First-principles data

| formula | space group | case | theory | result |
|---|---|---|---|---|
| HfTaCN | P4/mmm | - | PW91 | mean atomic volume 11.5 A^3/atom |
| BiSbSe2Te | - | sheet, -2% biaxial strain in its plane | SCAN | ionization potential (IP) 5.68 eV |